1. baddeleyite (ZrO2), substitutional vanadium on the zirconium site, M_tot = 1 μ_B at q = 0, M_tot = 2 μ_B at q = -1: HISS + one-dimensional multiphonon theory with HSE06 coupling (remark: the carrier changes its orbital on the way; the host also self-traps holes; from an extrapolated curve; other routes probably dominate; such values missed their lab check badly, and real capture can be far faster) direct multiphonon capture cross-section at 300 K (hole capture at charge -1) 8.8e-20 cm²
2. wurtzite GaN [P63mc], interstitial Ta, net spin 1 μB at charge +4 and 0 μB at charge +3, in a metastable form at charge +4: DD-r²SCAN + one-dimensional multiphonon theory with HSE06 coupling (remark: the same atoms are lower as another defect; an unsure charge correction; other routes probably dominate; the repulsion is overstated; such values missed their lab check badly, and real capture can be far faster) direct multiphonon capture cross-section at 300 K (hole capture at charge +3) 2.9e-23 cm²
3. 4H-SiC [P63mc], Sc on Si's site next to interstitial H, on the quasi-cubic site of Si, net spin 1 μB at charge -1 and 0 μB at charge -2, in a metastable form at charge -1: HISS + one-dimensional multiphonon theory with HSE06 coupling (remark: one charge is never the lowest (negative U); such values missed their lab check badly, and real capture can be far faster) direct multiphonon capture cross-section at 300 K (electron capture at charge -1) 2.4e-18 cm²
4. CuAu-I ordered InGaAs2 [P-4m2], substitutional ruthenium on the gallium site, M_tot = 0 μ_B at q = +1, M_tot = 1 μ_B at q = 0: HISS + one-dimensional multiphonon theory with HSE06 coupling (remark: from an extrapolated curve; other routes probably dominate; such values missed their lab check badly, and real capture can be far faster) direct multiphonon capture cross-section at 300 K (electron capture at charge +1) 7.4e-18 cm²
5. wurtzite ZnO, substitutional osmium on the zinc site, M_tot = 1 μ_B at q = +3, M_tot = 0 μ_B at q = +2: r²SCAN + one-dimensional multiphonon theory with HSE06 coupling (remark: the carrier changes its orbital on the way; from an extrapolated curve; other routes probably dominate; depends on where the coupling is taken; such values missed their lab check badly, and real capture can be far faster) direct multiphonon capture cross-section at 300 K (electron capture at charge +3) 2.2e-15 cm²
6. cubic Y2O3 [Ia-3], substitutional tin on the yttrium site, Y site in a shell of 6 O, mean radius 2.28 Å, charge states 0 and -1 with net moments of 1 μB and 0 μB respectively: HSE06 + one-dimensional multiphonon theory (remark: one charge is never the lowest (negative U); the host also self-traps holes; other routes probably dominate; depends on where the coupling is taken; such values missed their lab check badly, and real capture can be far faster) direct multiphonon capture cross-section at 300 K (hole capture at charge -1) 2.2e-23 cm², direct multiphonon capture cross-section at 450 K (hole capture at charge -1) 7e-22 cm², direct multiphonon capture coefficient at 300 K (hole capture at charge -1) 1.5e-16 cm³/s, activation energy of the capture cross-section near 300 K (hole capture at charge -1) 0.19 eV
7. A-La2O3, substitutional copper on the lanthanum site, M_tot = 2 μ_B at q = +2, M_tot = 1 μ_B at q = +1: r²SCAN + one-dimensional multiphonon theory with HSE06 coupling (remark: it has rearranged away from the named sites; the same atoms are lower as another defect; one charge would lose its carrier to a band; the host also self-traps holes; from an extrapolated curve; such values missed their lab check badly, and real capture can be far faster) direct multiphonon capture cross-section at 300 K (hole capture at charge +1) 7.6e-20 cm²
8. wurtzite AlN [P63mc], Ga on Al's site next to a vacancy of Al, net spin 3 μB at charge 0 and 2 μB at charge -1: HSE06 + one-dimensional multiphonon theory (remark: the carrier changes its orbital on the way; other routes probably dominate; such values missed their lab check badly, and real capture can be far faster) direct multiphonon capture cross-section at 300 K (hole capture at charge -1) 3.8e-19 cm², direct multiphonon capture cross-section at 150 K (hole capture at charge -1) 4e-19 cm², direct multiphonon capture cross-section at 450 K (hole capture at charge -1) 6.8e-19 cm², direct multiphonon capture coefficient at 300 K (hole capture at charge -1) 3.5e-12 cm³/s, activation energy of the capture cross-section near 300 K (hole capture at charge -1) 0.02 eV
9. c-In2O3, substitutional mercury on the indium site, In site in a shell of 6 O, mean radius 2.19 Å, charge states +1 and 0 with net moments of 0 μB and 1 μB respectively: r²SCAN + one-dimensional multiphonon theory with HSE06 coupling (remark: the host also self-traps holes; such values missed their lab check badly, and real capture can be far faster) direct multiphonon capture cross-section at 300 K (hole capture at charge 0) 1.4e-15 cm²
10. diamond-cubic Ge, substitutional bismuth paired with substitutional carbon, M_tot = 1 μ_B at q = 0, M_tot = 0 μ_B at q = -1: r²SCAN + one-dimensional multiphonon theory with HSE06 coupling (remark: one charge would lose its carrier to a band; such values missed their lab check badly, and real capture can be far faster) direct multiphonon capture cross-section at 300 K (electron capture at charge 0) 8.8e-15 cm²
11. β-Ga2O3, substitutional magnesium on the gallium site paired with a vacant gallium site, occupying the Ga(4 O, mean 1.84 Å) and Ga(6 O, mean 2.00 Å) sites, net magnetization 1 μB in charge state +1 and 2 μB in charge state 0, metastable configuration in charge states +1 and 0: HSE06 + one-dimensional multiphonon theory (remark: the same atoms are lower as another defect; may be a broken-symmetry spin state; one charge is never the lowest (negative U); the pair isn't bound at some charges; the carrier's state changes on the way, so the curve is extrapolated; the carrier changes its orbital on the way; from an extrapolated curve; other routes probably dominate; such values missed their lab check badly, and real capture can be far faster) direct multiphonon capture cross-section at 300 K (electron capture at charge +1) 5.6e-23 cm², direct multiphonon capture cross-section at 150 K (electron capture at charge +1) 4.2e-24 cm², direct multiphonon capture cross-section at 450 K (electron capture at charge +1) 1.1e-21 cm², direct multiphonon capture coefficient at 300 K (electron capture at charge +1) 1.3e-15 cm³/s, activation energy of the capture cross-section near 300 K (electron capture at charge +1) 0.16 eV
12. alpha-Al2O3, substitutional lithium on the aluminum site, M_tot = 1 μ_B at q = -1, M_tot = 0 μ_B at q = -2: r²SCAN + one-dimensional multiphonon theory with HSE06 coupling (remark: less sure for a partly filled level; from an extrapolated curve; near or past the s-wave limit, so it only shows fast capture; such values missed their lab check badly, and real capture can be far faster) direct multiphonon capture cross-section at 300 K (hole capture at charge -2) 3.6e-14 cm²
13. MgO [Fm-3m], substitutional rhodium on the magnesium site, M_tot = 1 μ_B at q = 0, M_tot = 2 μ_B at q = -1: DD-r²SCAN + one-dimensional multiphonon theory with HSE06 coupling (remark: the carrier changes its orbital on the way; depends on where the coupling is taken; such values missed their lab check badly, and real capture can be far faster) direct multiphonon capture cross-section at 300 K (electron capture at charge 0) 8.2e-21 cm²
14. InGaZnO4 [P2/m], Ga on Zn's site next to a vacancy of In, with its cations ordered, on the In site with 6 O neighbours at a mean 2.19 Å, net spin 2 μB at charge 0 and 1 μB at charge -1: HSE06 + one-dimensional multiphonon theory (remark: one charge is never the lowest (negative U); the same atoms are lower as another defect; the carrier changes its orbital on the way; from an extrapolated curve; other routes probably dominate; such values missed their lab check badly, and real capture can be far faster) direct multiphonon capture cross-section at 300 K (hole capture at charge -1) 5.5e-16 cm², direct multiphonon capture cross-section at 150 K (hole capture at charge -1) 8.4e-16 cm², direct multiphonon capture cross-section at 450 K (hole capture at charge -1) 4.2e-16 cm², direct multiphonon capture coefficient at 300 K (hole capture at charge -1) 4.5e-09 cm³/s, activation energy of the capture cross-section near 300 K (hole capture at charge -1) -0.02 eV
15. tetragonal SrTiO3 [I4/mcm], Tc on Ti's site, net spin 2 μB at charge +1 and 3 μB at charge 0: HISS + one-dimensional multiphonon theory with HSE06 coupling (remark: depends on the cell's size; may include a distortion of the host itself; from an extrapolated curve; such values missed their lab check badly, and real capture can be far faster) direct multiphonon capture cross-section at 300 K (hole capture at charge 0) 4.3e-17 cm²
16. rutile TiO2 [P4_2/mnm], substitutional tungsten on the titanium site, M_tot = 1 μ_B at q = +1, M_tot = 2 μ_B at q = 0: DD-r²SCAN + one-dimensional multiphonon theory with HSE06 coupling (remark: depends on the cell's size; from an extrapolated curve; other routes probably dominate; such values missed their lab check badly, and real capture can be far faster) direct multiphonon capture cross-section at 300 K (electron capture at charge +1) 2e-16 cm²
17. β-Si3N4 [P63/m], O on N's site next to interstitial H, on the N site with 3 Si neighbours at a mean 1.73 Å, net spin 0 μB at charge +2 and 1 μB at charge +1: r²SCAN + one-dimensional multiphonon theory with HSE06 coupling (remark: one charge is never the lowest (negative U); the pair isn't bound at some charges; the carrier changes its orbital on the way; from an extrapolated curve; near or past the s-wave limit, so it only shows fast capture; such values missed their lab check badly, and real capture can be far faster) direct multiphonon capture cross-section at 300 K (electron capture at charge +2) 6.5e-14 cm²
18. zinc-blende GaP [F-43m], Ti on Ga's site, net spin 1 μB at charge 0 and 2 μB at charge -1: r²SCAN + one-dimensional multiphonon theory with HSE06 coupling (remark: other routes probably dominate; such values missed their lab check badly, and real capture can be far faster) direct multiphonon capture cross-section at 300 K (electron capture at charge 0) 7.7e-22 cm²
19. zinc-blende SiGe [F-43m], P on Si's site next to a vacancy of Ge, an ordered alloy, net spin 1 μB at charge 0 and 0 μB at charge -1: HISS + one-dimensional multiphonon theory with HSE06 coupling (remark: the same atoms are lower as another defect; such values missed their lab check badly, and real capture can be far faster) direct multiphonon capture cross-section at 300 K (electron capture at charge 0) 2.7e-20 cm²
20. zinc-blende GaAs [F-43m], substitutional selenium on the arsenic site paired with a vacant arsenic site, M_tot = 0 μ_B at q = +2, M_tot = 1 μ_B at q = +1: DD-r²SCAN + one-dimensional multiphonon theory with HSE06 coupling (remark: one charge is never the lowest (negative U); the pair isn't bound at some charges; the carrier changes its orbital on the way; one vibration describes it poorly; from an extrapolated curve; other routes probably dominate; such values missed their lab check badly, and real capture can be far faster) direct multiphonon capture cross-section at 300 K (electron capture at charge +2) 2.6e-15 cm²
21. c-Si, substitutional gold paired with vanadium in an interstitial position, M_tot = 2 μ_B at q = +2, M_tot = 1 μ_B at q = +1: HSE06 + one-dimensional multiphonon theory (remark: may be a broken-symmetry spin state; such values missed their lab check badly, and real capture can be far faster) direct multiphonon capture cross-section at 300 K (hole capture at charge +1) 5e-16 cm², direct multiphonon capture cross-section at 150 K (hole capture at charge +1) 2.8e-16 cm², direct multiphonon capture cross-section at 450 K (hole capture at charge +1) 5.9e-16 cm², direct multiphonon capture coefficient at 300 K (hole capture at charge +1) 7.8e-09 cm³/s, activation energy of the capture cross-section near 300 K (hole capture at charge +1) 0.01 eV
22. quartz-type GeO2, substitutional phosphorus on the germanium site, M_tot = 1 μ_B at q = 0, M_tot = 0 μ_B at q = -1: r²SCAN + one-dimensional multiphonon theory with HSE06 coupling (remark: one charge is never the lowest (negative U); from an extrapolated curve; other routes probably dominate; such values missed their lab check badly, and real capture can be far faster) direct multiphonon capture cross-section at 300 K (hole capture at charge -1) 6.8e-23 cm²
23. rutile SnO2, substitutional osmium on the tin site, M_tot = 2 μ_B at q = +2, M_tot = 3 μ_B at q = +1, metastable state at q = +2: r²SCAN + one-dimensional multiphonon theory with HSE06 coupling (remark: a lower electronic state was found; other routes probably dominate; depends on where the coupling is taken; such values missed their lab check badly, and real capture can be far faster) direct multiphonon capture cross-section at 300 K (electron capture at charge +2) 6.9e-20 cm²
24. h-BN, boron-on-nitrogen antisite, M_tot = 1 μ_B at q = -1, M_tot = 0 μ_B at q = -2: HISS + one-dimensional multiphonon theory with HSE06 coupling (remark: one vibration describes it poorly; the repulsion is overstated; such values missed their lab check badly, and real capture can be far faster) direct multiphonon capture cross-section at 300 K (electron capture at charge -1) 2.1e-19 cm²
25. rhombohedral LaAlO3, substitutional scandium on the aluminum site, M_tot = 1 μ_B at q = +1, M_tot = 0 μ_B at q = 0: HSE06 + one-dimensional multiphonon theory (remark: from an extrapolated curve; such values missed their lab check badly, and real capture can be far faster) direct multiphonon capture cross-section at 300 K (hole capture at charge 0) 2.8e-17 cm², direct multiphonon capture cross-section at 150 K (hole capture at charge 0) 2.8e-18 cm², direct multiphonon capture cross-section at 450 K (hole capture at charge 0) 8.9e-17 cm², direct multiphonon capture coefficient at 300 K (hole capture at charge 0) 2e-10 cm³/s, activation energy of the capture cross-section near 300 K (hole capture at charge 0) 0.08 eV
26. monoclinic HfO2, substitutional tungsten on the hafnium site paired with hydrogen in an interstitial position, M_tot = 2 μ_B at q = +1, M_tot = 1 μ_B at q = 0, metastable state at q = +1: HSE06 + one-dimensional multiphonon theory (remark: a lower electronic state was found; the carrier changes its orbital on the way; one vibration describes it poorly; the host also self-traps holes; such values missed their lab check badly, and real capture can be far faster) direct multiphonon capture cross-section at 300 K (hole capture at charge 0) 4.1e-17 cm², direct multiphonon capture cross-section at 150 K (hole capture at charge 0) 5.2e-17 cm², direct multiphonon capture cross-section at 450 K (hole capture at charge 0) 4.1e-17 cm², direct multiphonon capture coefficient at 300 K (hole capture at charge 0) 2.7e-10 cm³/s, activation energy of the capture cross-section near 300 K (hole capture at charge 0) 0.00 eV
27. HfZrO4 [Pc], substitutional carbon on the oxygen site paired with hydrogen in an interstitial position, O site, CN = 1 Hf + 2 Zr, ⟨d⟩ = 2.11 Å, M = 0 μB (q = +1) and 1 μB (q = 0): HSE06 + one-dimensional multiphonon theory (remark: a lower electronic state was found; one charge is never the lowest (negative U); the carrier changes its orbital on the way; one vibration describes it poorly; the host also self-traps holes; such values missed their lab check badly, and real capture can be far faster) direct multiphonon capture cross-section at 300 K (hole capture at charge 0) 4.1e-18 cm², direct multiphonon capture cross-section at 150 K (hole capture at charge 0) 2.7e-18 cm², direct multiphonon capture cross-section at 450 K (hole capture at charge 0) 7.4e-18 cm², direct multiphonon capture coefficient at 300 K (hole capture at charge 0) 3e-11 cm³/s, activation energy of the capture cross-section near 300 K (hole capture at charge 0) 0.03 eV